C<sub>6</sub>H<sub>4</sub>Ag<sub>2</sub>N<sub>8</sub> (Pna2<sub>1</sub>, #33), phosphorus dopant on a nitrogen site, 4a site at (0.15, 0.28, 0.47) by r2SCAN+rVV10 with HSE06 band edges -> ε(+1/0) − E<sub>v</sub> 0.77 eV, E<sub>c</sub> − ε(+1/0) 2.07 eV